Computed values

alpha-niobium dioxide, (130) facet | r²SCAN | surface energy 1.25 J/m²
magnesium boron nitride in P6_3/mmc, #194 | derived from HSE06, and from the study of doping limits (r²SCAN, against HSE06's band edges) | span between the two doping limits 2.83 eV
Ba2Pd17 in R-3m, #166 | r²SCAN | formation energy -0.21 eV per atom
SmPtGe2 in Immm, #71 | r²SCAN | shear modulus 63 GPa | Young's modulus 161 GPa
Ac4GeTe3 in Cmmm, #65, (201) facet | LDA | surface energy 0.58 J/m²
Al2Se2S in Imm2, #44 | r²SCAN+rVV10 | net magnetic moment 0.00 μB per atom
Mg3Rh4As in Im-3m, #229 | r²SCAN | shear modulus 83 GPa | Young's modulus 211 GPa
Zr2CoGe2 in C2/m | r²SCAN | formation energy -0.76 eV per atom
AgAlP2S6 in C2, #5 | r²SCAN+rVV10 | volume 20.3 Å³ per atom
Ca5Ga2As6 in Pbam, #55 | r²SCAN+rVV10 | formation energy -1.14 eV per atom
SrEr2Se4 in Pnma, #62 | r²SCAN+rVV10 | density 6.53 g/cm³ | energy above competing phases -35 meV/atom [experiment: density 6.44 g/cm³ (CaFe2O4 type, X-ray density)]
MgCuZn in Imma, #74, (031) facet | r²SCAN | work function 3.82 eV